First-principles data

matlockite-type BaFCl [P4/nmm] by AM05 → conduction-band effective mass 0.55 m0
Sc2GaAlN4 [P3m1] by LAK → conduction-band effective mass 0.32 m0
LaAlGa2O6 [R3] by DFT (r2SCAN) → conduction-band effective mass 0.34 m0
AlIn4GaTe3Se3, isolated sheet by DFT (PBE) → conduction-band effective mass 0.15 m0
SiGe [P3m1], +2.25% shear strain between [1-100] and [0001] by GFN1-xTB (tight binding) (remark: doubtful: the gap is so narrow that the bands may be inverted) → conduction-band effective mass 0.30 m0
Mg5ZnO6 [C2/m], -2.4% axial strain in the [100] direction by DFT (PBEsol) → conduction-band effective mass 0.33 m0
MgGeN2 [P21/c] by RPBE → conduction-band effective mass 0.24 m0
Zn5S3Te2 [R3m] by DFT (PBE) (remark: doubtful: the gap is so narrow that the bands may be inverted) → conduction-band effective mass 0.10 m0
Y2GeSiO7 [Cm], -0.75% axial strain in the [001] direction by DFT (PBE) → conduction-band effective mass 0.48 m0
LaBiScAlO6 [P42/m] by DFT (PBEsol) → conduction-band effective mass 0.42 m0
Mg3ZnCd2S3Se3 [Cm], under uniaxial strain of +3% in the [010] direction, other dimensions fixed by DFT (r2SCAN) → conduction-band effective mass 0.19 m0
HfSiO4 [I-4m2] by DFT (PBE) (remark: doubtful) → conduction-band effective mass 1.71 m0
hexagonal La2O3, -2% axial strain in the [0001] direction by DFT (PBE) (remark: doubtful) → conduction-band effective mass 1.43 m0
MgCdCa8Se10 [P3m1] by DFT (r2SCAN) → conduction-band effective mass 0.46 m0
ZnSnSSe [P3m1] by DFT (PBEsol) → conduction-band effective mass 0.13 m0
Te3O4 [Pmmm] by PBE+D3(BJ) (remark: doubtful: the gap is so narrow that the bands may be inverted) → conduction-band effective mass 0.84 m0
CdHgZnTe3 [Imm2] by revPBE (remark: doubtful: the gap is so narrow that the bands may be inverted) → conduction-band effective mass 0.03 m0
cubic NaTaO3 [Pm-3m], (001) biaxial strain, ε = +2% by DFT-LDA (remark: doubtful) → conduction-band effective mass 0.39 m0
antifluorite Mg2Pb, under 4 GPa pressure by mBJ (remark: doubtful: the gap is so narrow that the bands may be inverted) → conduction-band effective mass 0.25 m0; vs experiment: Mg2Pb (Fm-3m) at ambient pressure: electron mass 0.04 m_e
Mg2SnGeO6 [R3] by DFT-LDA → conduction-band effective mass 0.33 m0
Sr2ScNbO6 [Amm2] by DFT (PBE) (remark: doubtful) → conduction-band effective mass 1.56 m0
Cu2InScO4 [P-3m1] by DFT (PBE) → conduction-band effective mass 0.48 m0
Ba2MgCl6 [P-3m1] by BLYP+D3(BJ) → conduction-band effective mass 0.51 m0
MgMnSSe [Pmm2] by TPSS (remark: not the ground state) → conduction-band effective mass 1.45 m0